DFT results

When C5H9NSe3S (#1) is calculated with LC-ωPBE, the calculated Eg^dir is 7.576 eV.
When Al2 B3 Ga2 N7 (#44) is calculated with vdW-DF-C09, the calculated Eg^dir is 3.133 eV.
When Ge2 Te5 (#12) ([100]–[010] shear strain: +5.4%) is calculated with B3LYP (remark: doubtful), the calculated Eg^dir is 1.135 eV.
When Ag1 La1 S2 Se1 Sr1 (#63) is calculated with r2SCAN meta-GGA, the calculated Eg^dir is 2.268 eV.